PBEsol ΔSCF on HSE06 geometries run on monoclinic HfO2(001) on amorphous SiO2, added F atom (bonded to 1 Si at 1.67 Å; 1.5 Å into the amorphous SiO2 from the interface) at an O vacancy with added 2 F (charge -2; 0.2 Å into the amorphous SiO2 from the interface) in a stack (remark: atoms' shifts narrowly missed their lab check; one small model of the interface; atoms move off their sites) finished: core-level F 1s binding energy (from the valence band maximum of monoclinic HfO2, calibrated to one measured line) = 681.36 eV